MnP-type vanadium monosulfide by DFT (LDA) -> DOS within ~0.2 eV of EF 0.944 states/eV per atom